Calculated properties

Mg8Pt4B (Fd-3m)
functional: r²SCAN
imaginary dielectric function ε_2 (interband only) at 3 eV: 8.3
imaginary dielectric function ε_2 (interband only) at 5 eV: 4.6

CrFe2PtN (P4/mmm)
functional: r²SCAN
imaginary dielectric function ε_2 (interband only) at 0.5 eV: 85
imaginary dielectric function ε_2 (interband only) at 0.75 eV: 44
imaginary dielectric function ε_2 (interband only) at 1 eV: 37
imaginary dielectric function ε_2 (interband only) at 1.25 eV: 34
imaginary dielectric function ε_2 (interband only) at 1.5 eV: 31
imaginary dielectric function ε_2 (interband only) at 2 eV: 20